Simulation summary

Rh2NbSi (space group P4/mmm)
functional: r2SCAN
shortest Rh–Si distance: 2.46 Å
nearest-neighbour spacing d(Nb–Nb): 2.83 Å

tetragonal Hf₂ZrGa₂ (space group P4/mbm, No. 127)
functional: r2SCAN
per-atom electron population of the occupied Hf(5d) states: 3.0
Hf 5d-band center vs. EF (occupied states): -1.51 eV
per-atom electron population of the occupied Zr(4d) states: 3.0
Zr 4d-band center vs. EF (occupied states): -1.21 eV
per-atom electron population of the occupied Ga(4s) states: 1.0
Ga 4s-band center vs. EF (occupied states): -6.62 eV

tetragonal Rh₄CuIn₃ (space group P4/mmm, No. 123)
functional: r2SCAN
imaginary part of the interband dielectric function at 0.5 eV: 38
imaginary part of the interband dielectric function at 0.75 eV: 26
imaginary part of the interband dielectric function at 1 eV: 24
imaginary part of the interband dielectric function at 1.25 eV: 25
imaginary part of the interband dielectric function at 1.5 eV: 22
imaginary part of the interband dielectric function at 2 eV: 20

monoclinic C₈H₁₂MgN₂O₈ (space group P2₁/c, No. 14)
functional: r²SCAN+rVV10 shifted to the HSE06 gap
threshold energy for direct absorption of 1 per micrometer: 5.93 eV
calculated blueshift of the absorption onset from the bandgap: 0.22 eV
threshold energy for direct absorption of 10 per micrometer: 6.11 eV
589 nm absorption coefficient due to k-conserving transitions: 0.00 per μm
ideal solar cell efficiency for a 0.5 μm thick absorber with direct absorption only: 0.0 %

tetragonal Mg₄TiRh₅ (space group P4/mmm, No. 123)
functional: r2SCAN
reflectivity at 450 nm: 48 %
reflectivity at 550 nm: 50 %
reflectivity at 633 nm: 53 %
reflectivity at 650 nm: 54 %

orthorhombic Ti₃TaMo₈ (space group Immm, No. 71)
functional: r2SCAN
electric field gradient Vzz at Ta: -1.96 ×10²¹ V/m²
(Vxx − Vyy)/Vzz at the Ta site: 0.24
Ta NQCC (absolute value): 150 MHz
Ta NQR frequency ν_NQR (highest line): 31.9 MHz

tetragonal Pd₁₂InSb₃ (space group P4/mmm, No. 123)
functional: r2SCAN
shortest Pd–Sb distance: 2.78 Å
nearest-neighbour spacing d(Pd–Pd): 2.81 Å
shortest Pd–In distance: 2.84 Å

Ti2NbMo2 (space group R-3m)
functional: r2SCAN
electric field gradient Vzz at Ti: 0.01 ×10²¹ V/m²
electric field gradient Vzz at Nb: 1.52 ×10²¹ V/m²
(Vxx − Vyy)/Vzz at the Nb site: 0.00
Nb NQCC (absolute value): 11.7 MHz
Nb NQR frequency ν_NQR (highest line): 1.96 MHz
electric field gradient Vzz at Mo: -2.56 ×10²¹ V/m²

Y3RhSn3 (space group C2/m)
functional: r2SCAN
bulk modulus K: 82 GPa

hexagonal SrAgSb (space group P6₃/mmc, No. 194)
functional: r²SCAN+rVV10 shifted to the HSE06 gap
ordinary refractive index at 589 nm: 4.55
refractive index n in the crystallographic c direction at λ = 589 nm: 4.31

LiAlF4 (space group P21/c)
functional: r²SCAN + spin-orbit coupling
magnitude of the valence-band spin splitting: 0.00 meV
spin-splitting parameter α of the valence band: 0.00 eV Å
spin splitting ΔCB: 0.00 meV
conduction band spin splitting parameter αc: 0.00 eV Å

monoclinic C₈H₁₀Cl₂N₆Zn (space group C2/c, No. 15)
functional: r²SCAN+rVV10 shifted to the HSE06 gap
threshold energy for direct absorption of 1 per micrometer: 3.09 eV
calculated blueshift of the absorption onset from the bandgap: 0.00 eV
threshold energy for direct absorption of 10 per micrometer: 3.38 eV
589 nm absorption coefficient due to k-conserving transitions: 0.00 per μm
ideal solar cell efficiency for a 0.5 μm thick absorber with direct absorption only: 3.6 %

cubic SnN₂ (space group Pa3̄, No. 205)
functional: r²SCAN + spin-orbit coupling
magnitude of the valence-band spin splitting: 0.00 meV
spin-splitting parameter α of the valence band: 0.00 eV Å
spin splitting ΔCB: 0.00 meV
conduction band spin splitting parameter αc: 0.00 eV Å

clinopyroxene CaMnGe₂O₆
functional: HSE06
calculated minimum direct band gap: 3.18 eV

tetragonal La₂Pt₃Ga₄Al (space group P4̄m2, No. 115)
functional: r2SCAN
bare intraband plasma frequency ħω_p: 4.37 eV
minimum principal-axis bare plasma energy ħω_p,min: 2.69 eV
ħω of the lowest plasmon: 13.83 eV
localized surface plasmon resonance quality factor −ε1/ε2 at 633 nm: 0.29
solar absorptance αs (opaque): 40 %
visible light transmittance of a 10 nm film: 30 %

triclinic K₃CuO₃ (space group P1̄, No. 2)
functional: r2SCAN
me* at 18° from [11̄0]: 7.9 m_e
electron effective mass at 18° from the normal to the ab plane: 29 m_e

monoclinic Hg₃PaSe₂Br₆ (space group C2/m, No. 12)
functional: r²SCAN+rVV10
mdh*: 6.7 m_e
effective density of states in the valence band at room temperature: 4.3e+20 cm^-3
E(VB) − E(VB−1) in the spin channel of the valence-band maximum: 1.19 eV

monoclinic La₃Pd₄Cu₂ (space group C2/m, No. 12)
functional: r2SCAN
elastic constant C44: 15.9 GPa
elastic constant C55: 27.4 GPa
elastic constant C66: 16.2 GPa
elastic constant C15: -10.7 GPa
elastic constant C25: -24.9 GPa
elastic constant C35: -10.3 GPa

Nb6Cr5Al (space group Immm)
functional: r2SCAN
magnetization M: 0.14 Bohr magnetons per atom

monoclinic V₂MoCr₈ (space group C2/m, No. 12)
functional: r2SCAN
maximum spin moment within an atomic sphere: 2.37 μ_B

C3H9B3Cl9N3Si3 (space group R3c)
functional: r²SCAN+rVV10
average partial charge on silicon by Bader partitioning: 2.96 e
average partial charge on boron by Bader partitioning: 2.22 e
average partial charge on carbon by Bader partitioning: -1.48 e
average partial charge on nitrogen by Bader partitioning: -1.91 e
average partial charge on hydrogen by Bader partitioning: 0.18 e
average partial charge on chlorine by Bader partitioning: -0.77 e

orthorhombic HfCrP (space group Pnma, No. 62)
functional: r2SCAN
electric field gradient Vzz at Hf: 6.06 ×10²¹ V/m²
(Vxx − Vyy)/Vzz at the Hf site: 0.97
Hf NQCC (absolute value): 494 MHz
Hf NQR frequency ν_NQR (highest line): 95.0 MHz
electric field gradient Vzz at Cr: 1.64 ×10²¹ V/m²
(Vxx − Vyy)/Vzz at the Cr site: 0.69

cubic LuNi₂O₄ (space group Fd3̄m, No. 227)
functional: r²SCAN+U
(Vxx − Vyy)/Vzz at the O site: 0.00
O NQCC (absolute value): 3.24 MHz
O NQR frequency ν_NQR (highest line): 0.972 MHz

tetragonal lanthanum ditelluride (space group P4/nmm, No. 129)
functional: r²SCAN+rVV10
⟨V_Bader⟩(La): 22.6 Å³
⟨V_Bader⟩(Te): 36.4 Å³

hexagonal Sc₆ZnSb₂ (space group P6̄2m, No. 189)
functional: r2SCAN
magnetization M: 0.68 Bohr magnetons per atom

rhombohedral K₃PdRh₃O₈ (space group R3̄m, No. 166)
functional: HSE06
calculated energy gap: 1.97 eV

YSc2Se4 (space group Cmcm)
functional: r2SCAN
unscreened plasma frequency: 2.11 eV
√⟨v_F²⟩: 2.84 ×10⁵ m/s
electrical resistivity times electron MFP: 38.7 ×10⁻¹⁶ Ω m²
minimum unscreened plasma frequency: 1.40 eV
largest principal plasma frequency: 3.06 eV
ρ × λ (best axis): 20.9 ×10⁻¹⁶ Ω m²

orthorhombic Mg₆Au₅ (space group Immm, No. 71)
functional: r2SCAN
mean atomic volume: 18.6 Å³/atom

Ba3GdInS6 (space group R-3c)
functional: r²SCAN+rVV10
bulk modulus K: 54 GPa

trigonal LiAgRuBr₆ (space group P3̄1c, No. 163)
functional: r²SCAN+rVV10
N(EF): 0.35 per eV per atom

Zr6Bi2Sb (space group P-62m)
functional: r2SCAN
bulk modulus K: 108 GPa

MgNiCo3O8 (space group R-3m)
functional: r²SCAN+U shifted to the HSE06 gap
calculated blueshift of the absorption onset from the bandgap: 0.05 eV
threshold energy for direct absorption of 10 per micrometer: 2.13 eV
589 nm absorption coefficient due to k-conserving transitions: 4.5 per μm
ideal solar cell efficiency for a 0.5 μm thick absorber with direct absorption only: 20.1 %